Calculated properties

* Ir(111)-(2×2) with 0.25 ML of O in fcc sites, surface Ir atom (bonded to 9 Ir, and to O of the adsorbate; 1.2 Å below the adsorbate-free surface's top heavy atom) beside reacted AlMe2(OiPr) (split into C4H10AlO (on Ir and O) and CH3 (on O)), coverage 0.98 per nm²: PBEsol ΔSCF on r2SCAN+rVV10 geometries (remark: its lab check passed, but had no case like this; other products may be lower) binding energy Eb of the iridium 4f7/2 level with respect to the Fermi energy after calibration to one experimental line 60.78 eV, Ir 4f7/2 chemical shift referenced to the substrate's own Ir 4f7/2 line -0.03 eV